single Mo atom on freestanding 1T-PtS2 monolayer with one S vacancy in the top S layer (at the highest point of the minimum-energy path through the sheet) was studied in r2SCAN+rVV10, where its distortion energy of the sheet equals 5.02 eV.
Na single atom + V_Se(top) in free-standing 1H-WSe2 monolayer (at the highest point of the minimum-energy path through the sheet) was studied in r2SCAN+rVV10, where its distortion energy of the sheet equals 5.42 eV.
Within rev-vdW-DF2, one bismuth atom on an unsupported, defect-free monolayer of 1H-TaS2 (at the highest point of the minimum-energy path through the sheet) is found to have a distortion energy of the sheet of 6.31 eV.
Within r2SCAN+rVV10, single Sb atom on freestanding monolayer 1H-MoS2 with one Mo and three adjacent S atoms removed from the upper face (at the highest point of the minimum-energy path through the sheet) is found to have a distortion energy of the sheet of 1.96 eV.
lone aluminum atom on a free-standing one-layer 1H-MoS2 membrane with one vacant S column (two S atoms missing) (at the highest point of the minimum-energy path through the sheet) was studied in r2SCAN+rVV10, where its distortion energy of the sheet equals 4.36 eV.
Within rev-vdW-DF2, one ruthenium atom on an unsupported, defect-free monolayer of 1H-TaS2 (at the highest point of the minimum-energy path through the sheet) is found to have a distortion energy of the sheet of 4.96 eV.
one W atom on free-standing monolayer 1H-MoS2 with one S vacancy in the upper face, at 4% biaxial tension (at the transition state for passing through) was studied in r2SCAN+rVV10, where its distortion energy of the sheet equals 3.20 eV.
Ru single atom + V_Se(top) in free-standing 1H-MoSe2 monolayer (at the highest point of the minimum-energy path through the sheet) was studied in r2SCAN+rVV10, where its distortion energy of the sheet equals 4.89 eV.